DFT results

Crystal & Space group & Case & Method & Remark & Result & experimental value \\
\hline
Y2Ti3O9 & Pnma & - & DFT (r2SCAN) & - & net magnetization 0.00 μB per atom & - \\
Ba7BeGe8O24 & P1 & - & hybrid DFT (HSE06) & - & calculated E_gap 5.29 eV & - \\
ordered In0.5Al0.5N & Pmc2_1 & Be substituting for Al & r2SCAN, against HSE06's band edges & - & deepest defect transition level, from the nearer of the VBM and CBM 0.90 eV; dopant acceptor level above the VBM 0.90 eV & - \\
smithsonite (zinc carbonate) & - & - & r2SCAN+rVV10 & - & B_0 142 GPa & bulk modulus = 124 GPa \\
Ti6O7 & C2/m & neutral O vacancy & r2SCAN with the RPA's correction & - & formation energy of a neutral O vacancy including the random phase approximation correction 5.73 eV & - \\
full-Heusler Ni2TiSn & - & - & DFT-PBEsol & - & density ρ 8.56 g cm⁻³; formation energy with respect to competing phases 36 meV/atom; density of states at the Fermi level 0.62 per eV per atom & density = 8.35 g/cm³ (AlCu2Mn type, powder, X-ray density) \\
MnGa & R-3m & - & DFT (r2SCAN) & - & B_0 82 GPa & - \\
CuZn2AlSe4 & I-42m & - & derived from a search for surface states (r2SCAN) & may differ on a face or cut of like energy & bulk bandgap retention at the surface with a semilocal functional 100 % & - \\
barium orthoarsenate (Ba3(AsO4)2) & R-3m & - & hybrid DFT (HSE06) & - & calculated E_g^dir 6.57 eV & - \\
KZr2Te6 & Immm & - & r2SCAN+rVV10 & - & density ρ 5.84 g cm⁻³; formation energy with respect to competing phases -3 meV/atom; cohesion energy 4.06 eV atom⁻¹; density of states at the Fermi level 0.14 per eV per atom & - \\
Ti2TcSi6 & C222 & (111) surface & DFT (r2SCAN) & - & surface energy per unit area 1.89 J m⁻² & - \\
La2FeC & Immm & - & DFT (r2SCAN) & - & formation energy -0.16 eV atom⁻¹ & - \\
Ta3Co & Pm-3n & - & DFT (r2SCAN) & - & B_0 211 GPa & - \\
Ba3N & P6_3/mcm & - & r2SCAN+rVV10 & - & volume 44.8 Å³/atom & - \\
κ-Co3AlC & Pm-3m & (310) surface & DFT (r2SCAN) & - & WF 4.71 eV & - \\
K2TeSe3 & P21/c & - & hybrid DFT (HSE06) & - & calculated E_g^dir 2.68 eV; calculated E_g^SOC 2.54 eV & - \\